First-principles data

* KTlTeSe4 (Cm, No. 8): PET-OMat-S (machine-learned potential) isotropic shear modulus μ (Hill approximation) 8.10 GPa, E_Hill 20.96 GPa, Poisson's ratio (Voigt–Reuss–Hill average) 0.293, longitudinal sound velocity vl (polycrystalline) 2.305 km/s, S-wave velocity of the polycrystalline material 1.246 km/s, Debye temperature ΘD from the average sound velocity 131.5 K